DFT results

| Crystal | System | Theory | Remark | out-of-plane polar off-centering of cations relative to anions in cation plane 2 [angstrom] | out-of-plane polar off-centering of cations relative to anions in cation plane 3 [angstrom] | out-of-plane polar off-centering of cations relative to anions in cation plane 4 [angstrom] | out-of-plane polar off-centering of cations relative to anions in cation plane 5 [angstrom] | out-of-plane polar off-centering of cations relative to anions in cation plane 6 [angstrom] | out-of-plane polar off-centering of cations relative to anions in cation plane 7 [angstrom] |
|---|---|---|---|---|---|---|---|---|---|
| NiSi2(110)/Pca2_1-HfO2(001)/NiSi2(110) heterostructure under short-circuit boundary conditions | 8 cation planes thick, fluorite-type NiSi2 strained to fit the film, abrupt single-domain model, polarization counted from cubic fluorite, polarized from bottom to top, with one O moved from the film's outermost layer into the electrode at the top interface, one per 79 Å², neutral cell, planes counted from the interface that the polarization points away from | r2SCAN+rVV10 | not checked against measurements | 0.33 | 0.34 | 0.34 | 0.35 | 0.36 | 0.36 |
| short-circuited TiN(111)/Hf0.5Zr0.5O2(001)/TiN(111) capacitor with a polar Pca2_1 film and Ti-terminated electrodes | 8 cation planes thick, ordered alloy, rock-salt TiN strained to fit the film, abrupt single-domain model, polarization counted from cubic fluorite, with Y in place of all the outermost cations and 1/2 O removed for each outermost cation at its top interface, polarized toward the top interface, planes counted from the interface that the polarization points away from | r2SCAN+rVV10 | not checked against measurements | 0.26 | 0.27 | 0.27 | 0.27 | 0.26 | 0.25 |